First-principles data

- intermediate 2 of the Si(GeH3)3-GeH3 + NH2O⁻ reaction in water (Si–Ge scission, cluster model of SiGe), 3 further explicit waters, etchant at 1 mol/L, associative path; at this point: with the bond broken and a new group on the center: ωB97M-V/SMD//B3LYP-D4 intrinsic atomic orbital charge on the central Si 0.57 e, intrinsic atomic orbital charge on the leaving Ge -0.41 e, Si-O Wiberg bond order (new bond) 0.69
- low-cristobalite SiO2(101) (single-silanol coverage: 4.9 nm⁻²), band of the bend of OH bonded to Si (the higher in wavenumber of 2 such; one mode per cell) at the reacting site after the step O-SiMe3* + ZnEt2 → O-ZnEt* + SiMe3Et (earlier: SiMe3(NMe2) binds at O-H and loses NMe2 as HNMe2), slab model with a cell area of 1.6 nm²: DFT (PBEsol) (remark: not checked against measurements; the product may have lower forms; rough, from few k-points) infrared intensity (per cell, summed over both in-plane directions) 63 km/mol
- P-4m2 phase of Si3Ge with antimony substituted for 1.56% of its germanium atoms (1.9×10²⁰ dopants per cm³), ordered-alloy model without spin-orbit coupling, periodic arrangement of neutral dopant atoms, undoped bulk r2SCAN cell dimensions: DFT (r2SCAN) (remark: not checked against measurements) number of free electrons per dopant 1
- cubic BP, B-site Pd: r²SCAN with HSE06 band edges (remark: such peaks were too low in GaN) emission peak if radiative (electron capture at charge +1) 0.99 eV
- amorphous In-Ga-Zn oxide (In:Ga:Zn = 10:1:1), O atom (neighbours Ga at 1.85 Å (which has 4 O), Zn at 2.07 Å (5 O), In at 2.12 Å (4 O); 3.01 Å from the defect) at an O vacancy (charge 0; the missing O was bonded to 3 In and 1 Ga; nearest metals Ga at 1.7 Å, In at 1.9 Å, In at 2.4 Å, In at 2.9 Å and In at 3.5 Å): HSE06 on r²SCAN geometries (remark: such values missed their lab check; a learned potential made the glass) quadrupole coupling C_Q of ¹⁷O -4.16 MHz, field-gradient asymmetry η 0.85
- hydroxylated hexagonal La2O3(0001), with 10.0 OH per nm², Cl atom (in Cl3Ti; bonded to Ti) of the adsorbed product of the step O-H* + TiCl4 → O-TiCl3* + HCl, coverage 0.83 per nm²: PBEsol ΔSCF on r²SCAN+rVV10 geometries (remark: not checked against measurements; one of several forms of this termination; the surface is metastable, as it has a lower form; the product may have lower forms; a little less sure, as it converged slowly) core-level Cl 2p3/2 binding-energy shift (relative to Cl bonded to Ti in gaseous TiCl4) -4.40 eV
- one Fe atom on suspended single-layer 1H-MoSe2 with a vacancy cluster of one Mo plus three nearest-neighbour Se atoms, cut from the top face: rev-vdW-DF2 on r²SCAN+rVV10 geometries (remark: the same calculation in r2SCAN+rVV10 missed its lab check) binding energy (at its deepest site, against the free atom, positive if bound) 5.26 eV, energy relative to the free atom (at the transition state for passing through) -4.95 eV, energy relative to an adatom on the pristine sheet (at its deepest site) -3.40 eV, energy relative to an adatom on the pristine sheet (at the transition state for passing through) -3.10 eV
- β-Si3N4(0001) with 6.0 NH2 and 6.0 NH per nm², reaction N-H* + BMe3 → N-BMe2* + CH4 (first ligand exchange), 1.50 nm² cell: r²SCAN+rVV10 (remark: charges from the smooth valence density) Bader charge of the reacting N atom at the transition state -1.88 e, Bader charge of the reacting H atom at the transition state 0.33 e, Bader charge of the reacting B atom at the transition state 2.03 e, Bader charge of the reacting C atom at the transition state -0.48 e
- 3-atom tin nucleus on the surface of monolayer MoTe2, most favorable stacked or standing-up configuration: r²SCAN+rVV10 shortest Sn-Sn distance within the cluster 2.73 Å, shortest distance to a surface Te atom 3.07 Å, net Bader charge on the cluster 0.17 e, net Hirshfeld spin moment on the cluster 0.0 μB, adhesion energy against the free cluster frozen in this shape (positive if bound) 1.20 eV
- the aqueous cleavage of the Hf-O bond of Hf(OH)3-OTi(OH)3 (a cluster model of doped or mixed HfO2) by HF with H3O⁺, 3 further explicit waters, etchant at 1 mol/L, its parts already together, a path on which the metal first binds the new group: ωB97M-V/SMD//B3LYP-D4 (remark: this method missed its lab check; includes the metal's uptake of water; the metal may hold too few waters; forms with a further bridge, which can be much lower, were left out) electronic energy of the second intermediate relative to the separated reactants (with the bond whole and a new group other than water on the metal) -221.5 kJ/mol, electronic energy of the third transition state relative to the separated reactants (Hf-O breaks) -164.9 kJ/mol
- a-In-Zn-O (cation ratio In:Zn = 1:1), H atom (neighbours Zn at 1.73 Å (which has 3 O), Zn at 1.77 Å (3 O); nearest O at 2.54 and 2.66 Å) at an O vacancy holding one H (charge -1; as H on metal; the missing O was bonded to 1 In and 2 Zn; nearest metals Zn at 1.7 Å, In at 1.9 Å, Zn at 2.0 Å, Zn at 3.1 Å and Zn at 3.4 Å): DFT (r2SCAN) (remark: such values missed their lab check, which had only other elements; a learned potential made the glass; it may ionize in a larger cell; metals trap two of the electrons, and in HSE06 such forms are almost never as stable as charge +1) quadrupole coupling C_Q of ²H 0.046 MHz, field-gradient asymmetry η 0.40
- aluminum nitride AlN, Al-site Pd, BTE-RTA, T = 300 K, q = -3, n_def = 1e20 cm⁻³, carrier-phonon scattering not included: HSE06 (partly with r²SCAN force constants) + T-matrix and Boltzmann transport (remark: the same calculation in r2SCAN missed its lab check on dopants that give free carriers; the defect's scattering is probably a little low; from a small supercell, whose images affect the defect strongly; rough, as an atom is too loosely held to be harmonic) phonon frequency (below which 50% of the heat is carried) 4.5 THz, phonon mean free path (below which 50% of the heat is carried) 110 nm
- nickel silicide Ni3Si in Pm-3m, #221, solute Rh atoms, chemical potentials bounded by the elemental phases or spontaneous vacancy formation, competing compounds not considered: optB86b-vdW on r²SCAN geometries (remark: the same calculation in r2SCAN missed its lab check; this route is in doubt) equilibrium activation energy of diffusion by Ni vacancies, from its most stable site (Ni-rich) 2.57 eV, equilibrium activation energy of diffusion by Ni vacancies, from its most stable site (Si-rich) 1.97 eV
- amorphous In-Zn oxide (In:Zn = 1:2), O atom (bonded to 2 In and 2 Zn at 1.96 to 2.18 Å), defect-free, quenched sample 6: DFT (r2SCAN) (remark: such values missed their lab check; a learned potential made the glass) quadrupole coupling C_Q of ¹⁷O -1.37 MHz, field-gradient asymmetry η 0.68
- reaction TiCpCl3* → TiCl3* + (Cp)* on Al-terminated γ-TiAl(110) precovered with 7.3 CH3 per nm², periodic surface cell of 1.37 square nanometres: harmonic transition-state theory on RPBE//rev-vdW-DF2 (remark: the saddle has no imaginary mode on a rigid slab; the surface itself rearranges; may include the slab's own magnetism; the program warned about an electronic state; counts from the reactant's rearranged layer; a lower path may have been missed; DFT didn't follow the whole path; may be too fast, as any rise to the separated fragments isn't counted) log10 of the reaction probability per collision from the gas (300 °C, if the layer doesn't block it) -24.5
- amorphous phase of In-Ga-Zn-O with 2:3:1 cation stoichiometry, O atom (bonded to 3 In; 3.52 Å from the defect) at an O vacancy (charge 0; the missing O was bonded to 2 In and 2 Ga; nearest metals Ga at 1.6 Å, In at 1.8 Å, In at 2.5 Å, Ga at 2.8 Å and Zn at 2.9 Å): LAK on r²SCAN geometries (remark: such values missed their lab check; a learned potential made the glass) quadrupole coupling C_Q of ¹⁷O 5.51 MHz